La4Pt (I4/m), neutral La vacancy, 25-atom cell by DFT-HSE06 -> DOS near EF (about ±0.4 eV) 1.009 states/eV per atom
SrTlO2Br(010) surface (P21/m), 6.5 Å thick layer by DFT-HSE06 -> ionization potential 6.21 eV
bixbyite In2O3 (Ia-3), point defect Mn(In) (site 1 of 2), substituted fraction x = 1/16 by RS-DDH -> calculated electronic gap between occupied and empty levels 2.298 eV, net spin magnetic moment per cell 4 μB, highest spin moment of any atom 3.597 μB
ordered Ba0.75Ca0.25 (Fm-3m), neutral point defect Ca(i), 32 atoms per supercell by DFT-PBEsol -> DOS near EF (about ±0.4 eV) 1.528 states/eV per atom
La6InSn2(10-10) surface (P-62m), 22.6 Å thick layer by SG4 -> DOS near EF (about ±0.2 eV) 1.504 states/eV per atom
SrAg2Te2 (I4/mmm), neutral Ag vacancy, 25-atom cell, from the pure elements by PET-MAD-S 1.6 (machine-learned potential) -> defect formation enthalpy ΔHf 0.30 eV
VSiC2 (P3m1), neutral vanadium self-interstitial, 48 atoms per supercell by DFT-HSE06 -> DOS near EF (about ±0.4 eV) 0.258 states/eV per atom
Hf6Si2P (P31m), neutral Si-on-P antisite, 54-atom cell, from the pure elements by DFT-HSE06 (remark: doubtful: it includes the strain energy of another functional's geometry) -> defect formation enthalpy ΔHf 1.13 eV
perovskite YGaO3(100) surface (Pnma), 8.3 Å thick layer by DFT-r2SCAN -> ionization potential 6.42 eV
RuAsO4 (I41md) by HSEsol (remark: doubtful: the run may have ended in a false, metastable or unconverged electronic or spin state) -> DOS near EF (about ±0.4 eV) 0.220 states/eV per atom
In5AlAs4Sb2 (Pm) by r2SCAN+rVV10 (remark: doubtful: it includes the strain energy of another functional's geometry) -> heat of formation -0.31 eV per atom
V5W11 (P4/mmm) by SOGGA -> DOS near EF (about ±0.4 eV) 0.515 states/eV per atom